GGA-PBEsol predicts that Fe6BSi2 in P-62m (remark: without LO-TO splitting) has an ω_max(Γ) of 635 cm-1.
HSE gives ruthenium palladium platinum silicide (RuPd₃Pt₂Si₃) in Amm2, No. 38 (remark: without LO-TO splitting) an ω_max(Γ) of 392 cm-1.